- α-cristobalite SiO2(101) surface with 2.4 OSi(CH3)3 and 2.4 OH groups per nm², O atom (in O2; bonded to O, and to C of the surface; accepting an H bond from O) of reacted O2 (turned into CH3O2 (with CH3 from the slab, on Si)), at a coverage of 0.61/nm²: r2SCAN on r2SCAN+rVV10 geometries (remark: one of several forms of this termination; other products may be lower) ground-state Bader charge of O -0.62 e
- Ru(0001) with one fcc-bound H atom per top-layer Ru atom, O atom (bonded to O, and to 2 Ru of the surface) of intact adsorbed O2, at a coverage of 0.99/nm²: r2SCAN on r2SCAN+rVV10 geometries (remark: at best metastable, as a reacted form is lower; a bond of the surface opens) ground-state Bader charge of O -0.43 e, Bader charge on core-ionised O, counting the hole's positive charge -0.34 e, increase in the adsorbate's Bader electron population with the core hole (an overestimate of the charge transfer) 0.82